| Compound | Case | Functional | Remark | Activation barrier [eV] | Reverse barrier (from the adsorbed products) [eV] | Overall barrier (largest rise from any state to a later one, desorption included) [eV] |
|---|---|---|---|---|---|---|
| amorphous SiO2 with 4.1 OH per nm² | reaction O-H* + O-Ni(iPr-amd)* → (O)2Ni* + HiPr-amd (later ligand exchange; following O-H* + Ni(iPr-amd)2 → O-Ni(iPr-amd)* + HiPr-amd; the grafted Ni is bonded to one O of the surface; iPr-amd = N,N'-diisopropylacetamidinato), 1.45 nm² cell | HSE06-D3(BJ)//r2SCAN+rVV10 | r2SCAN+rVV10 missed its lab check on barriers; may be largely strain; one patch of a glass that a learned potential made | 0.20 | 0.67 | 2.72 |